First-principles data

Compound	Symmetry	Case	Functional	DOS near E<sub>F</sub> (about ±0.4 eV) [states/eV per atom]
tetragonal Zr<sub>2</sub>TiPd<sub>5</sub>	I4/mmm, tetragonal	-	hybrid DFT (HSE06)	0.454
hexagonal Sr<sub>3</sub>Ca<sub>2</sub>Al<sub>5</sub>Sn	P-6m2, hexagonal	-	LAK	0.366
hexagonal Mg<sub>2</sub>Ni<sub>3</sub>In<sub>3</sub>	P6<sub>3</sub>/mcm, hexagonal	silicon dopant on an indium site, sublattice concentration 1/12	DFT (LDA)	0.390
hexagonal Y<sub>6</sub>NiIn<sub>2</sub>	P-62m, hexagonal	-	DFT (r2SCAN)	1.223
tetragonal TaWMo<sub>5</sub>	I4mm, tetragonal	-	SCAN+rVV10	0.454
trigonal Zr<sub>8</sub>Ge<sub>2</sub>C<sub>3</sub>N<sub>3</sub>	P-3m1, trigonal	neutral zirconium-site vacancy (next to 6 N), simulation box of 48 atoms	DFT (r2SCAN)	0.279
TiCoP	Pnma	-	MS1	0.390
Hf5ZrC4N2	P3m1	P substituting for C (site 1 of 4), 1 in 16	TM	0.188
A15 trivanadium silicide	-	chromium dopant on a vanadium site, x_Cr = 16.7%	r2SCAN+rVV10	1.048
HfZrV4	F-43m	neutral V-on-Zr antisite, 24-atom cell	HSEsol	1.512
ZrPt6Ag	P4/mmm	Zn substituting for Pt (next to 4 Ag and 8 Pt), 16.7% Zn	DFT (LDA)	0.403
monoclinic BaSr<sub>2</sub>Zn	C2/m, monoclinic	neutral barium-site vacancy, simulation box of 32 atoms	DFT (PBEsol)	1.040